* Cu2Au [Pnma]: DFT (r2SCAN) density of states at the Fermi level 0.30 per eV per atom
* Ba4 Nb3 O12 Sr1 [Im-3m, cubic]: DFT (r2SCAN) ρ_calc 6.13 g/cm^3
* Au4 Ga3 Ge1 Y2 [P-4m2, tetragonal]: DFT (r2SCAN) principal EFG component Vzz at the Y site 3.54 ×10²¹ V/m², asymmetry parameter of the electric field gradient at Y 0.43, principal EFG component Vzz at the Ge site -4.31 ×10²¹ V/m², asymmetry parameter of the electric field gradient at Ge 0.00, unsigned quadrupole coupling constant (QCC) of Ge 20.4 MHz, highest NQR transition frequency for Ge 3.40 MHz
* Ag1 Bi1 Br6 Rb1 [C2, monoclinic]: r²SCAN+rVV10 average volume per atom 36.4 Å³/atom
* Rh2CoGa [P4/mmm]: DFT (r2SCAN) R at λ = 450 nm 53 %, R at λ = 550 nm 53 %, R at λ = 633 nm 56 %, R at λ = 650 nm 57 %
* Cu3 Nb1 S1 Se3 [R3m, rhombohedral]: DFT (r2SCAN) VB1–VB2 splitting 0.02 eV
* La6 S2 Sb1 Te3 [C2/m, monoclinic]: r²SCAN+rVV10 principal EFG component Vzz at the Sb site 0.86 ×10²¹ V/m², asymmetry parameter of the electric field gradient at Sb 0.64, unsigned quadrupole coupling constant (QCC) of Sb 11.3 MHz, highest NQR transition frequency for Sb 3.18 MHz, principal EFG component Vzz at the S site 0.32 ×10²¹ V/m², asymmetry parameter of the electric field gradient at S 0.48
* Bi1 Ga1 O6 Se1 [P-31c, trigonal]: r²SCAN shifted to the HSE06 gap with spin–orbit coupling long-wavelength refractive index 2.20, optical permittivity ε_opt 4.85, refractive index at a wavelength of 589 nm 2.31, optical birefringence (λ → ∞) 0.048, birefringence Δn at 589 nm 0.060, Vd 13